Computed values

## ordered AlAs0.8Sb0.2(11-20) [R3m], 8.2 Å slab
hybrid DFT (HSE06) results
E_vac − E_VBM: 5.58 eV

## Sb2Se2Te, nanosheet, +1.5% in-plane biaxial strain
DFT-PBE results
remark: doubtful
E_vac − E_VBM: 5.11 eV

## B4N3P [R-3m], sheet, 1 layer
r²SCAN+D3(BJ) results
remark: doubtful
E_vac − E_VBM: 6.03 eV

## GeCrTe3 [R-3], nanosheet, 2 monolayers
DFT (LDA) results
E_vac − E_VBM: 5.13 eV

## Ga2AlP3 [P3m1], (11-20) surface, 3.8 Å film
DFT-PBE results
E_vac − E_VBM: 5.75 eV

## ZrSnS4 [P2/m], nanosheet, layer number N = 1
DFT (LDA) results
E_vac − E_VBM: 6.69 eV

## WSiC2(11-20) [R3m], 6.2 Å slab
DFT-PBEsol results
E_vac − E_VBM: 4.84 eV

## rocksalt MgS(001), 12.9 Å slab
RPBE+D3 results
E_vac − E_VBM: 5.44 eV

## SnS(010) [Pnma], 8.0 Å slab
DFT (LDA) results
E_vac − E_VBM: 5.24 eV
experimental value: SnS (Pnma): ionisation energy = 4.71 eV (single crystal, 300 K, XPS)

## ordered In0.4Ga0.4Al0.2Sb(11-20) [R3m], 4.5 Å slab
revTPSS results
E_vac − E_VBM: 4.94 eV

## clausthalite (PbSe), (110) facet, 13.2 Å slab
RPBE results
E_vac − E_VBM: 4.50 eV

## gray tin (Sn), (110) facet, 11.8 Å film with H-terminated surfaces
r²SCAN+SOC results
E_vac − E_VBM: 4.59 eV